First-principles data

[r²SCAN] GeSiO4 [Cc], +2% biaxial strain in the (100) plane: average electron effective mass = 0.52 m0
[r²SCAN] Ba3 Hf1 O9 Ti2 [Amm2, no. 38]: average electron effective mass = 0.97 m0
[r²SCAN] C2 Ge1 Si1 [R3m, no. 160]: average electron effective mass = 0.31 m0
[r²SCAN] C2 Hf1 Si1 [P3m1, no. 156], +2% [0001] uniaxial strain, lateral dimensions fixed: average electron effective mass = 0.39 m0
[GGA-PBEsol] Al5 As6 Ga2 In1 Sb2 [Pm, no. 6]: average electron effective mass = 0.07 m0
[LDA] Mg1 O6 Sn2 Zn1 [R3, no. 146]: average electron effective mass = 0.24 m0
[GGA-PBE] Ge1 Hf1 In2 O7 [Cm, no. 8]: average electron effective mass = 0.37 m0
[GGA-PBE] Al4 As1 P3 [Amm2, no. 38], under biaxial strain of +1% in the (001) plane (remark: doubtful): average electron effective mass = 0.31 m0